crystal & space group & case & theory & remark & result \\
\hline
AgAu4Sn & F-43m & - & r2SCAN & - & density of states within about 0.2 eV of the Fermi energy 0.520 states/eV per atom \\
ZrSi2CGe2 & Imm2 & - & BEEF-vdW & - & formation energy from the elements 0.1 eV atom⁻¹ \\
SrBaNI & #187 & - & PBEsol & - & elastic modulus C33 83.94 GPa; elastic modulus C44 22.53 GPa; Poisson's ratio νH in the Hill approximation 0.278; longitudinal acoustic velocity (polycrystalline average) 3.693 km s⁻¹; transverse sound velocity vt of the polycrystalline aggregate 2.047 km s⁻¹; Debye temperature (elastic) 222.9 K \\
Fe₆InSi & #123 & - & r2SCAN & doubtful: it relaxed to a cell whose proportions differ from the given one's by over 8% & net spin moment 1.9 μB/atom \\
TiTaC₂ & #99 & - & BEEF-vdW & - & formation energy from the elements -0.8 eV atom⁻¹ \\
W₃Co & #223 & at the lattice parameters of V₃Co & LDA & - & density of states within about 0.2 eV of the Fermi energy 1.210 states/eV per atom; largest local magnetic moment (spin contribution) 0.000 Bohr magnetons \\
Ni2AuCu & P4/mmm & - & HSE06 & doubtful & compression modulus 130 GPa \\
AlBr₂ & #12 & - & LDA & doubtful: it relaxed to a cell whose proportions differ from the given one's by over 8% & lowest zone-center optical phonon frequency (negative if imaginary) 31.95 1/cm \\